Computed values

Q: What does HSE06+rVV10 on r2SCAN+rVV10 geometries give for one Cr atom on free-standing monolayer 1H-MoS2 with two neighbouring empty S columns (where it lands, in a periodic sheet of 77 atoms)?
A: The highest occupied eigenvalue aligned to the electrostatic vacuum potential on the atom's side is -5.91 eV and the LUMO energy referenced to vacuum at the atom-bearing face is -4.73 eV.

Q: What does HSE06+rVV10 on r2SCAN+rVV10 geometries give for single K atom on freestanding 1H-phase MoS2 monolayer with two S vacancies on opposite faces at nearest sites (adatom at its adsorption site, supercell with 79 sheet atoms)?
A: The highest occupied eigenvalue aligned to the electrostatic vacuum potential on the atom's side is -4.97 eV and the LUMO energy referenced to vacuum at the atom-bearing face is -3.77 eV.

Task: estimate the r2SCAN+rVV10 result for one Cs atom on free-standing monolayer 1H-MoS2 with a vacancy of one Mo and three of its S neighbours (cut from the upper face) (where it lands from above, in a periodic sheet of 77 atoms).
Answer: highest occupied eigenvalue aligned to the electrostatic vacuum potential on the atom's side -4.57 eV and LUMO energy referenced to vacuum at the atom-bearing face -4.14 eV

Q: What does r2SCAN+rVV10 give for one Zn atom on free-standing monolayer 1T-HfS2 with one S vacancy in the upper face (where it lands from above, in a periodic sheet of 47 atoms)?
A: The highest occupied eigenvalue aligned to the electrostatic vacuum potential on the atom's side is -4.89 eV and the LUMO energy referenced to vacuum at the atom-bearing face is -4.79 eV.